Calculations on Ba2RuNbO6 (P4/mmm) (at 7.5 GPa) with HSEsol yield a maximum local spin moment of 0.670 μ_B.